Compound; Space group; System; Theory; Remark; Defect formation energy [eV]
Rb2Ti6O13; C2/m; neutral Ti vacancy (site 2 of 3), 42-atom cell, from the pure elements; r2SCAN+D3(BJ); -; 15.7
CdZn5S2Se4; P3m1; neutral S vacancy (next to 3 Cd and 1 Zn), 36-atom cell, from the pure elements; DFT-LDA; doubtful: it includes the strain energy of another functional's geometry; 3.1
Ag2GeTe3; Cm; neutral Ag_i, relative to the pure elements, supercell of 30 atoms; MS-PBEl; doubtful: it includes the strain energy of another functional's geometry; 0.5
YCu3O4; Pm-3n; neutral v_Cu, relative to the pure elements, supercell of 32 atoms; HSE06 hybrid DFT; doubtful: it includes the strain energy of another functional's geometry; 0.2